Bi solute in (001)-oriented Si (+3% strain) in contact with Sb at Δμ = −0.2 eV was studied in LDA, where its γ equals 0.621 J/m2, its potential for clearing equals -0.957 eV, its average surface stress σs equals 0.354 N/m, its absolute chemical potential offset from the nearest phase boundary equals 0.72 eV and its E_seg equals -1.19 eV.